First-principles data

Task: estimate the hybrid DFT (HSE06) result for a (100)-oriented surface of LuFe₄Ge₂ (lutetium iron germanide) [P4₂/mnm] (10.5 Å film) (remark: doubtful).
Answer: work function φ 4.52 eV

Task: estimate the DFT (r2SCAN) result for the (11-20) surface of FeCo3Ni2 [P3m1] (3.7 Å film).
Answer: work function φ 4.15 eV

Task: estimate the DFT (PBEsol) result for a (111)-oriented surface of Hf₂Co₆B (hafnium cobalt boride) [Fm-3m] (8.6 Å film).
Answer: work function φ 4.92 eV

Q: What does WC give for the (10-10) surface of Sc3Cu4Si2 [P-62m] (21.9 Å film)?
A: The work function φ is 3.12 eV.

Q: What does r²SCAN+rVV10 give for a (001)-oriented surface of MoCoGe (molybdenum cobalt germanide) [Pnma] (10.4 Å film)?
A: The work function φ is 4.52 eV.

Task: estimate the DFT (PBEsol) result for a (001)-oriented surface of BaAuGe₂ (barium gold germanide) [Cmcm] (11.2 Å film).
Answer: work function φ 3.45 eV

Task: estimate the r²SCAN+rVV10 result for a (10-11)-oriented surface of HfNiSi (hafnium nickel silicide) [R-3m] (7.0 Å film).
Answer: work function φ 4.14 eV

Task: estimate the hybrid DFT (HSE06) result for a (311)-oriented surface of L12 GaFe₃ (4.3 Å film).
Answer: work function φ 4.49 eV

Task: estimate the r²SCAN+SOC result for the (010) surface of Ti2HfMoC4 [C2/m] (6.2 Å film).
Answer: work function φ 3.90 eV

Task: estimate the optB88-vdW result for a film with its surfaces parallel to the (001) planes of ScZrBi intermetallic (about 8 Å thick (on the ordered crystal's own axes), with Hf for the outermost Sc).
Answer: work function φ 3.88 eV

Q: What does DFT (r2SCAN) give for the (010) surface of Ag2InSe2S [Cc] (18.7 Å film)?
A: The work function φ is 5.96 eV.

Task: estimate the r²SCAN+SOC result for a (100)-oriented surface of BaSr₃Pd intermetallic [I4mm] (9.1 Å film).
Answer: work function φ 2.52 eV

Q: What does HSE03 give for the (110) surface of Hf2Pd2Au [Cmcm] (9.3 Å film)?
A: The work function φ is 3.72 eV.

Task: estimate the r²SCAN+SOC result for the (11-20) surface of RuIrPd [P3m1] (6.8 Å film).
Answer: work function φ 4.64 eV

Q: What does hybrid DFT (HSE06) give for the (0001) surface of Eu [P63/mmc] (12.2 Å film)?
A: The work function φ is 2.78 eV.
Measurements on Eu (bcc, Im-3m) find a work function of 2.5 eV.

Q: What does hybrid DFT (HSE06) give for a (10-10)-oriented surface of CoCuSn₆ intermetallic [R-3] (8.8 Å film)?
A: The work function φ is 4.18 eV.

Task: estimate the DFT-LDA result for the (100) surface of beta-PtO2 [Pnnm] (8.9 Å film).
Answer: work function φ 6.98 eV

Q: What does hybrid DFT (HSE06) give for a (110)-oriented surface of Fe₂PtPdNi₂ intermetallic [P4/mmm] (3.7 Å film)?
A: The work function φ is 4.73 eV.

Task: estimate the BEEF-vdW result for a (100)-oriented surface of NbCuAl intermetallic [I4mm] (4.3 Å film).
Answer: work function φ 4.20 eV

Q: What does DFT (PBEsol) give for the (0001) surface of NiSnSb [R-3m] (14.1 Å film)?
A: The work function φ is 4.53 eV.

Q: What does DFT (r2SCAN) give for a (110)-oriented surface of Mg₅AgSn₄ intermetallic [P4/mmm] (7.0 Å film)?
A: The work function φ is 4.07 eV.

Task: estimate the DFT (r2SCAN) result for the (100) surface of AuIn8 [I4/mmm] (4.9 Å film).
Answer: work function φ 4.24 eV

Task: estimate the DFT (PBEsol) result for a (100)-oriented surface of Ti₄Mo intermetallic [I4/m] (3.6 Å film).
Answer: work function φ 3.79 eV

Task: estimate the DFT (r2SCAN) result for a (001)-oriented surface of NiAu₂CuSn₂ intermetallic [Immm] (12.7 Å film).
Answer: work function φ 4.63 eV

Q: What does hybrid DFT (HSE06) give for a (100)-oriented surface of CuIn₅ intermetallic [I4/mcm] (10.4 Å film)?
A: The work function φ is 4.03 eV.

Q: What does DFT (PBEsol) give for the (110) surface of TaMoN [P4/nmm] (4.3 Å film)?
A: The work function φ is 3.88 eV.

Task: estimate the DFT (r2SCAN) result for a (001) film of Au3In (about 10 Å thick, with Sb for the outermost In).
Answer: work function φ 4.63 eV

Q: What does DFT (PBEsol) give for a film with its surfaces parallel to the (101) planes of Nb₈Ru intermetallic (about 9 Å thick ({310} on the underlying cubic axes), with Hf for the outermost Nb)?
A: The work function φ is 3.49 eV.

Task: estimate the DFT (PBEsol) result for a (10-10)-oriented surface of Ru₃CuAl₂ intermetallic [P-3m1] (10.9 Å film).
Answer: work function φ 4.70 eV

Task: estimate the PBEsol+SOC result for the (110) surface of MnPtCuAl [F-43m] (4.2 Å film).
Answer: work function φ 4.47 eV

Q: What does WC give for the (110) surface of Mg3PtAu2 [P4/mmm] (6.7 Å film)?
A: The work function φ is 3.85 eV.

Task: estimate the r²SCAN+SOC result for the (10-10) surface of ZrAgAl [P-62m] (17.6 Å film).
Answer: work function φ 3.70 eV